DFT results

We ran DFT-PBEsol on Re at the Σ11 (113)[1-10] symmetric tilt grain boundary in bcc Mo (one solute atom per 0.99 nm²) (remark: the same calculation in r2SCAN missed its lab check) and found that its segregation energy from a substitutional site in bulk Mo (negative if bound) (most stable site) is -0.44 eV.